crystal  space group  case  experiment  theory  remark  result
Ca8BaAs6  R-3  -  -  GGA-PBEsol  -  density 3.462 g/cm³; mean distance to the nearest neighbour 2.922 Å; lattice constant a 8.295 Å; lattice constant c 21.92 Å; mean distance from the Ca site to its first shell of neighbours 3.210 Å
Y2NBi  P4/nmm  -2% biaxial strain in the (110) plane  -  PET-OMAD-S (machine-learned potential)  without LO-TO splitting  highest zone-center phonon 516 cm⁻¹
AlIn2YN4  Pmm2  -  -  GGA-PBEsol  doubtful  mean electronic relative permittivity 7.003; long-wavelength refractive index (mean over directions) 2.646
Ge3SnO8  Pmmm  -  -  PET-OMAD-S (machine-learned potential)  -  bulk modulus 212 GPa
WVSe2Te2  P3m1  -  -  HSE06 hybrid DFT  -  computed band gap 0.00 eV
TiZrW2Si2  I4mm  -  -  DFT-LDA  -  formation energy -0.53 eV per atom
AgPt6Mg  Fm-3m  -  -  PET-OMAD-S (machine-learned potential)  -  longitudinal speed of sound in a polycrystal 4.281 km/s; transverse speed of sound in a polycrystal 2.078 km/s; elastic Debye temperature 281.3 K
ZnMg5Te6  P-31m  -  -  SG4  -  lowest optical phonon at the zone centre (negative if imaginary) 42.28 cm⁻¹
Pt2HfS4Se2  P-3m1  -  -  BEEF-vdW  doubtful: it relaxed to a cell whose proportions differ from the given one's by over 8%  lowest optical phonon at the zone centre (negative if imaginary) 10.42 cm⁻¹
Sc4Ba3O9  R3  in the Ba3Lu4O9 lattice  -  r2SCAN0  -  computed band gap 5.76 eV
NbAlBa2O6  Fm-3m  -  -  rSCAN  -  volume 12.7 Å³ per atom
perovskite MgKF3  -  -  highest zone-centre phonon = 498 cm⁻¹ (cubic perovskite, highest of three infrared-active f1u modes, infrared absorption)  r2SCAN meta-GGA  without LO-TO splitting  highest zone-center phonon 485 cm⁻¹